First-principles data

With DFT-r2SCAN, we obtain for PtRhCoFe [I4̄m2] an electric field gradient (EFG) V_zz at platinum nuclei of 9.22 ×10²¹ V/m² and a η_Q(Pt) of 0.00.
Calculations on AuLaBa₂ [P4mm] with DFT-r2SCAN yield an electric field gradient (EFG) V_zz at lanthanum nuclei of 5.21 ×10²¹ V/m², a size of the La NMR quadrupolar coupling C_Q of 25.9 MHz, a frequency of the uppermost La NQR line of 5.56 MHz, an electric field gradient (EFG) V_zz at gold nuclei of -7.63 ×10²¹ V/m² and a η_Q(Au) of 0.00.
Calculations on In₃PtY₈ [P6₃mc] with DFT-r2SCAN yield an electric field gradient (EFG) V_zz at platinum nuclei of 13.4 ×10²¹ V/m² and a η_Q(Pt) of 0.00.
Calculations on Cs4AgAuO [P21/m] with DFT-r2SCAN yield an electric field gradient (EFG) V_zz at gold nuclei of 2.57 ×10²¹ V/m², a η_Q(Au) of 0.68, a size of the Au NMR quadrupolar coupling C_Q of 34.0 MHz and a frequency of the uppermost Au NQR line of 18.3 MHz.
Calculations on BaIr3Ge2 [P6/mmm] with DFT-r2SCAN yield an electric field gradient (EFG) V_zz at iridium nuclei of 5.82 ×10²¹ V/m² and a η_Q(Ir) of 0.32.
With DFT-r2SCAN, we obtain for Ga₂IrLa [P2₁/m] an electric field gradient (EFG) V_zz at iridium nuclei of 21.9 ×10²¹ V/m² and a η_Q(Ir) of 0.60.
Calculations on Ir₂NiSc [P4/mmm] with DFT-r2SCAN yield an electric field gradient (EFG) V_zz at iridium nuclei of 10.1 ×10²¹ V/m², a η_Q(Ir) of 0.92, a size of the Ir NMR quadrupolar coupling C_Q of 200 MHz and a frequency of the uppermost Ir NQR line of 113 MHz.
With DFT-r2SCAN, we obtain for Ga₃Pt₁₂Mo [P4/mmm] an electric field gradient (EFG) V_zz at molybdenum nuclei of 0.37 ×10²¹ V/m², a η_Q(Mo) of 0.00, a size of the Mo NMR quadrupolar coupling C_Q of 0.197 MHz and a frequency of the uppermost Mo NQR line of 0.059 MHz.